Calculated properties

Si(111) with one H on each top Si atom, etch step (*Si)GeI3 + H(g) → *Si• + GeHI3(g) (H• breaking the last Ge-Si back bond, from the Ge side), 1.15 nm² cell by r²SCAN+rVV10 (remark: this method missed its lab check on barriers; its electronic state is in doubt; semilocal DFT tends to lower or remove radicals' barriers) -> reverse barrier height referenced to the adsorbed products 1.06 eV, overall activation energy with desorption included, taken as the largest climb from any state to a later one 0.38 eV